First-principles data

| compound | space group | case | theory | remark | result |
|---|---|---|---|---|---|
| Pt grown pseudomorphically on the clean ZrN(100) surface | - | - | r2SCAN+rVV10 | - | biaxial misfit strain (positive if stretched) (against its own fcc (100)) 16.6 %; biaxial misfit strain (positive if stretched) (against bcc (100) at the same volume per atom) 3.9 % |
| Si(100)-(2×1), with one H on each dimer atom | - | reaction Si-H* + MoCl5 → Si-Cl* + MoHCl4 at a full inhibitor layer of butylphosphonic acid (bound by BuPO3H2 + H* → PC4H10O3* + H2; 5.1 per nm²), less one molecule per cell,, 1.18 nm² cell, gas at 10 Pa | transition-state theory on optB88-vdW//r2SCAN+rVV10 | not checked against measurements; a structure isn't fully relaxed; from a constrained structure, not a true saddle; with estimated vibrations | log10 of the rate constant of the reaction from the adsorbed state in s⁻¹ (400 °C) -4.9 |
| TaF5 adsorbed on bare TiN(100) | - | coverage 0.86 per nm², intact | r2SCAN+rVV10 | - | deformation energy of the surface 0.48 eV; deformation energy of the adsorbate 1.77 eV; interaction energy of the deformed adsorbate and surface -6.11 eV; nonlocal dispersion term of the adsorption energy -0.49 eV; zero-point energy change on adsorption 0.02 eV; highest harmonic wavenumber of the adsorbate 648 cm-1 |
| aqueous cleavage of the Si-O bond of Si(OH)3-OB(OH)3⁻ (a cluster model of borosilicate glass) by HF with H3O⁺ | - | 3 further explicit waters, etchant at 1 mol/L, its parts already together, associative path | r2SCAN-D4/SMD//B3LYP-D4 | this method missed its lab check | Gibbs energy of the reactant complex relative to the separated reactants (25 °C) -40.6 kJ/mol; Gibbs energy of the first transition state relative to the separated reactants (Si-F forms, 25 °C) 7.8 kJ/mol; Gibbs energy of the first intermediate relative to the separated reactants (adduct, 25 °C) -4.9 kJ/mol; Gibbs energy of the second intermediate relative to the separated reactants (adduct, 25 °C) -13.5 kJ/mol; Gibbs energy of the third transition state relative to the separated reactants (H transfer, 25 °C) -8.4 kJ/mol; Gibbs energy of the third intermediate relative to the separated reactants (adduct, 25 °C) -10.8 kJ/mol |
| O-site F dopant in amorphous InGaZnO (In/Ga/Zn = 3/1/1) | - | at an O site originally bonded to In at 2.03 Å, In at 2.06 Å, In at 2.09 Å, Fermi level at the conduction band minimum, against ½F2 and ½O2 | HISS | a learned potential made the glass; not checked against measurements; one site in one model | formation energy (charge +1) -1.28 eV |
| amorphous SiO2 with 4.1 OH groups per square nanometer | - | reaction O-H* + O-SiH2I* → (O)2SiH2* + HI (later ligand exchange; following O-H* + SiH2I2 → O-SiH2I* + HI; the grafted Si is bonded to one O of the surface), 1.45 nm² cell | transition-state theory on ωB97M-V//r2SCAN+rVV10 with a CCSD(T) cluster correction | r2SCAN+rVV10 missed its lab check on barriers; one patch of a glass that a learned potential made | log10 of the rate constant of crossing the barrier in s⁻¹ (100 °C) -0.6; log10 of the rate constant of crossing the barrier in s⁻¹ (200 °C) 1.8; log10 of the rate constant of crossing the barrier in s⁻¹ (300 °C) 3.4; log10 of the rate constant of crossing the barrier in s⁻¹ (400 °C) 4.5 |
| Sn-doped 4H-SiC (P6₃mc, 1.0×10²¹ cm⁻³, 2.08% of C sites substituted) | - | periodic array of neutral dopants, site beside 4 Si (hexagonal), at the undoped r2SCAN lattice, site symmetry 3m, no spin-orbit coupling | LAK on r2SCAN geometries | not checked against measurements; another form is close in energy, and other methods may prefer it; the valence band edge is ill-defined | calculated mean energy of the Sn p level in the gap (above the valence band edge) 0.69 eV; calculated bottom of the Sn p level in the gap (above the valence band edge) 0.54 eV; calculated top of the Sn p level in the gap (above the valence band edge) 0.84 eV; filling of the Sn p level in the gap 100 %; share on Sn of the Sn p level in the gap 34 % |
| InGaZnO4 (amorphous) | - | Zn atom (bonded to 4 O; 2.95 Å from the defect) at interstitial H (charge +1; as a hydroxyl; nearest metals Ga at 2.4 Å, Zn at 2.5 Å, Zn at 2.7 Å, Zn at 2.8 Å and Ga at 2.9 Å) | HSE06 on r2SCAN geometries | such values missed their lab check; a learned potential made the glass; includes a lasting rearrangement of the glass | quadrupole coupling C_Q of ⁶⁷Zn -15.2 MHz |
| the reaction HN(CH3)2* → N(CH3)2* + H* on Si-terminated tetragonal WSi2(112) | - | - | rev-vdW-DF2 | not checked against measurements | reaction energy (each species adsorbed separately) -0.45 eV |
| aqueous species RuF3(OH)3²⁻ | - | octahedral, triplet | ωB97M-V/SMD//B3LYP-D4 with no outer waters | - | intrinsic atomic orbital charge on Ru 1.77 e; mean intrinsic atomic orbital charge per F ligand -0.72 e; mean intrinsic atomic orbital charge per hydroxide ligand -0.54 e; intrinsic atomic orbital charge on the most positive H 0.384 e; spin population on Ru 1.67 |
| gaseous CF2Cl⁻ | - | singlet, anion of: chlorodifluoromethyl radical | ωB97X-D3(BJ) | - | C-F distance (center to ligand) 1.376 Å; C-Cl distance 2.153 Å; Cl-C-F angle 99 degrees; F-C-F angle 101 degrees |
| reaction Cu(iPr-amd)* + O* → Cu(CH3CH(CH3)NC(CH3)NC(CH3)CH3)* + OH* on Cu(111) | - | iPr-amd: N,N'-diisopropylacetamidinate | RPBE//rev-vdW-DF2 | - | activation barrier from the separately adsorbed reactants 0.41 eV |
| hafnium oxide | P2_1/c, No. 14 | baddeleyite structure, axes a < b < c, β = 100°, in shear on (011) along [100], other stresses relaxed | DFT-PBEsol | - | true shear stress (at 14.9% shear strain) 12.7 GPa |
| bare CoSi2(111), ending in a Si-Co-Si trilayer | - | C atom (bonded to 3 H and C; one of 4 alike) of intact adsorbed SiH2(NEt2)2, coverage 0.91 per nm² | PBEsol ΔSCF on r2SCAN+rVV10 geometries | not checked against measurements; partly dissociated, with a bond stretched by over 18%; at best metastable, as a reacted form is lower | core-level C 1s binding-energy shift (relative to C bonded to 3 H and C in gaseous SiH2(NEt2)2, after adding the adsorbate-free surface's work function) -0.47 eV |
| gaseous Zn(NMe2) | - | name: (dimethylamido)zinc | r2SCAN-D4//ωB97X-D3(BJ) | not checked against measurements | vertical ionization energy 7.38 eV; adiabatic ionization energy 7.16 eV; vertical electron affinity 1.16 eV; adiabatic electron affinity 1.35 eV; anion vertical detachment energy 1.57 eV |
| the aqueous equilibrium [Ga(H2O)6]³⁺ + C2H3O3⁻ ⇌ [Ga(C2H3O3)(H2O)4]²⁺ + 2 H2O | - | ligand, in any protonation state: glycolate | ωB97M-V/C-PCM//B3LYP-D4 with no outer waters | the same calculation in ωB97M-V/SMD missed its lab check | log10 of the binding constant at 25 °C 18.0 |
| interstitial chlorine in amorphous In2O3 | - | at a site where it rests at charge -1 as a chloride ion, with Cl bonded to In at 2.52 Å, In at 2.68 Å, In at 2.81 Å, Fermi level at the conduction band minimum, against ½Cl2 | HSE06 (relaxed in HSE06) | a learned potential made the glass; not checked against measurements; one site in one model; includes a lasting rearrangement of the glass | formation energy (charge -1) 0.17 eV |
| a-InGaZnO (In:Ga:Zn = 3:1:2) | - | Zn atom (bonded to 4 O; 2.28 Å from the defect) at interstitial H (charge -1; as a hydroxyl; nearest metals Zn at 2.3 Å, Ga at 2.4 Å, Zn at 2.7 Å, In at 2.8 Å and Ga at 2.8 Å) | DFT-r2SCAN | such values missed their lab check; a learned potential made the glass; it may ionize in a larger cell; metals trap two of the electrons, and in HSE06 such forms are almost never as stable as charge +1; includes a lasting rearrangement of the glass | quadrupole coupling C_Q of ⁶⁷Zn -21.2 MHz; field-gradient asymmetry η 0.23 |
| wz-Ga0.75Sc0.25N with a cation-site Al concentration of 8.33% | - | stress-free, one quasi-random Ga32Sc12Al4N48 cell | DFT (LDA) | not checked against measurements | electromechanical coupling kt² 8.6 % |
| one Pd atom on suspended single-layer 1T-PtSe2 with a closest-spaced pair of V_Se, one per face | - | - | RPBE on r2SCAN+rVV10 geometries | the same calculation in r2SCAN+rVV10 missed its lab check | binding energy (at its deepest site, against the free atom, positive if bound) 3.29 eV; energy relative to the free atom (at the transition state for passing through) -1.28 eV; energy relative to an adatom on the pristine sheet (at its deepest site) -1.57 eV; energy relative to an adatom on the pristine sheet (at the transition state for passing through) 0.45 eV |
| amorphous Al2O3 bearing 7.2 OH groups per square nanometer | - | O atom (bonded to H and C, and to Al of the surface) of intact adsorbed MeOH, coverage 0.90 per nm² | PBEsol ΔSCF on r2SCAN+rVV10 geometries | one small patch, and a learned potential made the glass; the surface is metastable, as it has a lower form | core-level O 1s binding energy (from the vacuum level of the adsorbate-free surface, calibrated to one measured line) 539.86 eV; core-level O 1s binding-energy shift (relative to the substrate's own line) 3.81 eV |
| hexagonal AlN (layered, sheets fixed flat) with an average In cation-site occupancy of 25% and the dopants in successively filled adjacent layers perpendicular to c | - | stress-free, Al36In12N48 cell | r2SCAN+rVV10 | - | effective coordination number of In 3.8; mean bond length of In 2.026 Å; effective coordination number of Al 4.6; mean bond length of Al 1.998 Å; effective coordination number of N 4.4; mean bond length of N 2.005 Å |
| pair of neutral As and Sr atoms in vacuum | - | lowest electronic state found, spin-unrestricted | scalar-relativistic r2SCAN | - | net number of unpaired spins (1.4 Å apart) 1; net number of unpaired spins (1.5 Å apart) 1; net number of unpaired spins (1.6 Å apart) 1; net number of unpaired spins (1.8 Å apart) 1; net number of unpaired spins (2 Å apart) 1; net number of unpaired spins (2.2 Å apart) 1 |
| 4H-silicon carbide | - | Rh dopant on a Si site, in its lowest form at each charge | DD-r2SCAN | not checked against measurements | relaxation volume (charge -1, Fermi level at the valence band top) 6.5 Å³; relaxation volume (charge -1, Fermi level at the conduction band bottom) 6.0 Å³; slope of the formation energy with tensile biaxial strain in the (001) plane (charge -1, Fermi level at the valence band top) -107 meV/%; slope of the formation energy with tensile strain under uniaxial stress along [100] (charge -1, Fermi level at the valence band top, minimum over orientations) -86 meV/%; slope of the formation energy with tensile strain under uniaxial stress along [100] (charge -1, Fermi level at the valence band top, maximum over orientations) -21 meV/% |
| monoclinic HfO2(010) sandwiched between TiN(001) electrodes with an excess of 3.7 O atoms/nm² | - | O atom (bonded to 1 Ti at 1.95 Å and 2 Hf at 2.12 to 2.21 Å; 3.1 Å from the defect's centre; 2.1 Å into the monoclinic HfO2(010) from the electrode's outer plane) at C on N's site (in the electrode's outer plane) in a stack | PBEsol ΔSCF on r2SCAN geometries | atoms' shifts narrowly missed their lab check; one small model of the interface | core-level O 1s binding-energy shift (relative to the same atom without the defect) -0.02 eV; initial-state part of the O 1s shift (relative to the same atom without the defect) -0.06 eV; final-state (screening) part of the O 1s shift (relative to the same atom without the defect) 0.04 eV |
| pair of neutral Sb and Cs atoms in vacuum | - | lowest electronic state found, relative to the separate atoms | scalar-relativistic r2SCAN | not checked against measurements | interaction energy (1.4 Å apart) 73.25 eV; interaction energy (1.5 Å apart) 51.66 eV; interaction energy (1.6 Å apart) 36.31 eV; interaction energy (1.8 Å apart) 17.59 eV; interaction energy (2 Å apart) 8.262 eV; interaction energy (2.2 Å apart) 3.714 eV |
| surface step RuCl2(CO)3* + H* → RuCl(CO)3* + HCl* on the (0001) face of ruthenium | - | - | rev-vdW-DF2 | this method puts whole depositions too far uphill | reaction energy (each species adsorbed separately) 1.11 eV |
| amorphous Si3N4 with 4.3 NH2 and 4.3 NH per nm² | - | bis(ethylcyclopentadienyl)ruthenium adsorbed on a full inhibitor layer of hexafluoroacetylacetone (enol) (bound by Hhfac + NH2* → C5HO2F6* + NH3; 1.7 per nm²), less one molecule per cell,, 1.16 nm² cell | optB88-vdW//r2SCAN+rVV10 | not checked against measurements; one patch of a glass that a learned potential made; the slab has a lower form | molecular adsorption energy (negative if bound) -1.49 eV |
| MoO_ads → Mo_ads + O_ads on the (111) surface of molybdenum | - | - | rev-vdW-DF2 | this method puts whole depositions too far uphill | reaction energy (each species adsorbed separately) 0.19 eV |
| indium phosphide | F-43m, No. 216 | under a constant hydrostatic pressure of 8 GPa, in tension along [100], other stresses relaxed, stress and strain counted from the hydrostatic state | DFT-r2SCAN | past the first instability in r2SCAN | shortest In-P distance (among the unstrained crystal's neighbours, at the highest stress) 2.63 Å; longest In-P distance (among the unstrained crystal's neighbours, at the highest stress) 2.63 Å |
| Al(C2H5)3Cl(ads) → Al(C2H5)3(ads) + Cl(ads) on CoAl(110) with mixed Al/Co termination | - | - | optB88-vdW//rev-vdW-DF2 | this method puts whole depositions too far uphill | reaction energy (each species adsorbed separately) -0.50 eV |
| the gas-phase reaction AlMe2(NMe2) → AlMe2 + NMe2 | - | - | a collision-limit estimate on ωB97M(2)//PBE0-D3(BJ) | not checked against measurements | log10 of an upper bound on the high-pressure rate constant in s⁻¹ (200 °C) -25.1; log10 of an upper bound on the high-pressure rate constant in s⁻¹ (300 °C) -17.3; log10 of an upper bound on the high-pressure rate constant in s⁻¹ (400 °C) -11.9 |